We ran r2SCAN on Zr$_2$TiNiPd$_3$As$_4$ in Pm and found that its 4d orbital population per Zr atom (occupied states) is 3.1, its centre of gravity of the occupied Zr 4d states with respect to the Fermi energy is -3.02 eV, its 3d orbital population per Ti atom (occupied states) is 2.8, its centre of gravity of the occupied Ti 3d states with respect to the Fermi energy is -2.20 eV, its 3d orbital population per Ni atom (occupied states) is 8.9 and its centre of gravity of the occupied Ni 3d states with respect to the Fermi energy is -2.12 eV. We ran r2SCAN on NaPb$_2$GaO$_6$ in R3 and found that its V/N is 12.6 Å³/atom.